Calculated properties

Compound; Symmetry; Case; Theory; Remark; Electronic DOS in a window of about ±0.2 eV centered on the Fermi energy [states/eV per atom]
NiPtRu2; C2/m; (010) face, 8.1 Å thin film; PBEsol; -; 1.745
C49 HfSi2; Cmcm; (100) surface, 5.5 Å film; PBEsol; -; 0.706
MoTiN2; P-3m1; -; PBEsol; doubtful; 0.269
MoW; Cmmm; (010) face, 8.9 Å thin film; RPBE; -; 0.812